Calculated properties

amorphous SiC:H with a hydrogen content of 42 at.% (simulation cell Si₄₀C₄₄H₆₀), reaction Si-C + HF → Si-F + H-C of one molecule with one Si-C bond, at one 1.89 Å bond picked as typical, with the attacked Si bonded to 4 C, and the leaving C to 2 H and 2 Si at angles of 105°, 107° and 115° to the bond, in the product
functional: r²SCAN+rVV10
remark: the glass is a bond-switching model
distance between the attacked Si and the leaving C: 3.87 Å
Si–F distance (attacked atom to the molecule's F): 1.64 Å
separation between the incoming molecule's F and the transferred H: 3.46 Å
C(leaving)–H(transferred) distance: 1.10 Å

hydrogenated amorphous silicon carbonitride (SiCN:H) with 39% H (modelled as Si36N22C28H54), reaction Si-CH3 + CH3OH → Si-OCH3 + CH4 of one molecule with one Si-CH3 bond, at one 1.87 Å bond picked as typical, with the attacked Si bonded to 1 N and 3 C, and the leaving C to 3 H and 1 Si at angles of 111°, 111° and 112° to the bond, with the molecule beside it, before it reacts
functional: r²SCAN+rVV10
remark: the glass is a bond-switching model
distance between the attacked Si and the leaving C: 1.87 Å
Si–O distance (attacked atom to the molecule's O): 4.09 Å
separation between the incoming molecule's O and the transferred H: 0.98 Å
C(leaving)–H(transferred) distance: 4.39 Å

OSG (SiCOH) with one methyl group per three Si atoms (modeled as Si₃₀C₁₀O₅₅H₃₀), reaction Si-CH3 + NH3 → Si-NH2 + CH4 of one molecule with one Si-CH3 bond, pre-reaction complex at one representative 1.83 Å Si–C bond, attacked Si coordinated by 3 O and 1 C, leaving C by 3 H and 1 Si at 109°, 111° and 112° to that bond
functional: r²SCAN+rVV10
remark: the glass is a bond-switching model
distance between the attacked Si and the leaving C: 1.83 Å
Si–N distance (attacked atom to the molecule's N): 3.94 Å
separation between the incoming molecule's N and the transferred H: 1.02 Å
C(leaving)–H(transferred) distance: 3.84 Å

methyl-terminated OSG (SiCOH) with Me/Si ≈ 0.67 (Si₂₇C₁₈O₄₅H₅₄ cell), reaction Si-CH3 + H2O → Si-OH + CH4 of one molecule with one Si-CH3 bond, pre-reaction complex at one representative 1.84 Å Si–C bond, attacked Si coordinated by 3 O and 1 C, leaving C by 3 H and 1 Si at 110°, 111° and 111° to that bond
functional: r²SCAN+rVV10
remark: the glass is a bond-switching model
distance between the attacked Si and the leaving C: 1.85 Å
Si–O distance (attacked atom to the molecule's O): 5.21 Å
separation between the incoming molecule's O and the transferred H: 0.97 Å
C(leaving)–H(transferred) distance: 3.91 Å